r2SCAN+U run on Ni2InAlO5 [C2] finished: volume = 10.4 Å³ per atom
r2SCAN+rVV10 run on IrSbTe4 [Pc] finished: volume = 27.4 Å³ per atom
r2SCAN run on Hf2TiNbGa2 [P-4m2] finished: volume = 18.2 Å³ per atom
r2SCAN+rVV10 run on HfP2Se6 [R3] finished: volume = 26.8 Å³ per atom
r2SCAN+rVV10 run on Si2Se3 [P1] finished: volume = 28.3 Å³ per atom
optB86b-vdW run on Be2PdBr6 [Pmna] finished: volume = 26.1 Å³ per atom
r2SCAN run on B3C10N3 [Cm] finished: volume = 9.3 Å³ per atom
r2SCAN+rVV10 run on Y2ZnAs2Se [R3m] finished: volume = 24.9 Å³ per atom
r2SCAN run on Fe2Al2Si3 [Cmcm] finished: volume = 12.7 Å³ per atom
r2SCAN+rVV10 run on Zr2WO7 [P1] finished: volume = 12.1 Å³ per atom
r2SCAN run on LuFe3CoB [P6/mmm] finished: volume = 12.8 Å³ per atom
r2SCAN run on alpha-CsHF2 [I4/mcm] finished: volume = 18.3 Å³ per atom
r2SCAN run on Cu3Co2Se4 [P-42m] finished: volume = 19.0 Å³ per atom
r2SCAN run on Cu3Fe3Se8 [R-3m] finished: volume = 19.4 Å³ per atom
r2SCAN+rVV10 run on Ga2HfTe5 [Cmcm], NSP calculation finished: volume = 34.1 Å³ per atom
r2SCAN+U run on Y2NiSiO6 [Pna2_1] finished: volume = 12.2 Å³ per atom
r2SCAN run on Sr5O4 [Pmmn] finished: volume = 20.8 Å³ per atom
r2SCAN+U run on NdCuO3 [Pnma] finished: volume = 12.3 Å³ per atom
HSEsol run on LiAlSiSe4 [I-4] finished: volume = 24.1 Å³ per atom
r2SCAN+rVV10 run on ZrCO4 [C2] finished: volume = 12.2 Å³ per atom
r2SCAN run on AlTi3N5 [Pm] finished: volume = 11.2 Å³ per atom
r2SCAN+U run on SrFeSi2O6 [P-1] finished: volume = 12.6 Å³ per atom
r2SCAN run on Nd2MgSnO6 [P2_1/c] finished: volume = 12.7 Å³ per atom
r2SCAN run on Y2TiN2 [P21/m] finished: volume = 15.8 Å³ per atom